{"formula": "TaN", "sg": "P-6m2", "case": "free-standing 1.3 nm thick (0001) film, 9 atomic layers, both faces Ta-terminated, with 6.7 O atoms/nm² adsorbed in an ordered layer on the top face", "xc": "r²SCAN", "height of O above the film's highest atom [Å]": 1.16, "shortest distance from adsorbed O to Ta [Å]": 2.00}
{"formula": "Al3Sc", "sg": "Pm-3m, no. 221", "case": "freestanding 3.07 nm thick membrane with (111) surface orientation, made, 13 atomic planes, ordered array of 3.5 O adatoms per nm² on the upper surface", "xc": "r²SCAN", "height of O above the film's highest atom [Å]": 0.76, "shortest distance from adsorbed O to Al [Å]": 1.82, "shortest distance from adsorbed O to Sc [Å]": 2.04}